DFT results

## wurtzite-structure ZnO with 66.7% of its cation sites occupied by Mg, zero stress, single Mg₃₂Zn₁₆O₄₈ SQS, homogeneous polarization switching via the nonpolar h-BN-like phase
DFT-r2SCAN results
spontaneous polarization P_s (half the switched charge along c): 78.5 μC cm⁻²

## wurtzite-structure ZnO with 16.7% of its cation sites occupied by Mg, ε = +1% (biaxial), (0001) film, Zn₄₀Mg₈O₄₈ SQS supercell, collective wurtzite-to-wurtzite inversion via the layered-hexagonal geometry
DFT-PBEsol results
spontaneous polarization P_s (half the switched charge along c): 80.0 μC cm⁻²

## wurtzite Al0.67Sc0.33N with O on 12.5% of the anion sites and compensating vacancies on 4.17% of the cation sites, stress-free, one quasi-random Al30Sc16N42O6 cell, uniform polarization reversal through the layered hexagonal structure
r2SCAN+rVV10 results
spontaneous polarization P_s (half the switched charge along c): 100.8 μC cm⁻²
anion switching displacement relative to the cations (mean): 1.008 angstrom
effective charge per anion over the polarization reversal path: -2.87 e

## wurtzite AlN with Sc on 50% of the cation sites, (0001) film at +1% biaxial strain, one quasi-random Al24Sc24N48 cell, uniform polarization reversal through the layered hexagonal structure
r2SCAN+rVV10 results
spontaneous polarization P_s (half the switched charge along c): 66.8 μC cm⁻²
anion switching displacement relative to the cations (mean): 0.620 angstrom
effective charge per anion over the polarization reversal path: -3.20 e

## wurtzite-structure AlN with 8.33% of its cation sites occupied by B, zero stress, single Al₄₄B₄N₄₈ SQS, homogeneous polarization switching via the nonpolar h-BN-like phase
r2SCAN+rVV10 results
spontaneous polarization P_s (half the switched charge along c): 138.9 μC cm⁻²
anion switching displacement relative to the cations (mean): 1.162 angstrom
effective charge per anion over the polarization reversal path: -2.97 e

## wurtzite Ga0.75Sc0.25N with B on 16.7% of the cation sites, stress-free, one quasi-random Ga28Sc12B8N48 cell, uniform polarization reversal through the layered hexagonal structure
DFT-PBEsol results
spontaneous polarization P_s (half the switched charge along c): 123.6 μC cm⁻²

## wurtzite Al0.75Sc0.25N with Zn on 18.8% of the cation sites and compensating vacancies on 6.25% of the N sites, stress-free, one quasi-random Al27Sc12Zn9N45 cell, uniform polarization reversal through the layered hexagonal structure
DFT-r2SCAN results
spontaneous polarization P_s (half the switched charge along c): 99.4 μC cm⁻²

## wurtzite-structure GaN with 16.7% of its cation sites occupied by Gd, ε = -1% (biaxial), (0001) film, Ga₄₀Gd₈N₄₈ SQS supercell, collective wurtzite-to-wurtzite inversion via the layered-hexagonal geometry
DFT (LDA) results
spontaneous polarization P_s (half the switched charge along c): 127.7 μC cm⁻²